HSE06+D3(BJ) predicts that Br substituting for Se (site 7 of 10) in ZrSnPt3Se10 [P3m1] (1 in 30) has a substitution energy of 0.71 eV.